{"compound": "Ge dangling bond back-bonded to three Ge atoms near the GeO2/Ge(001) interface", "system": "1.5 Å into the Ge from interface 2, total charge +1, reaction: Ge-H + H in a bond of the channel → bare Ge + H2", "method": "r²SCAN", "remark": "one path at one site in one model; an end point may not be fully relaxed; more than one step, with one saddle converged; not checked against measurements", "transition-state energy relative to the isolated neutral dangling bond, gas-phase H2 and a hole at the Ge valence-band maximum [eV]": 1.12}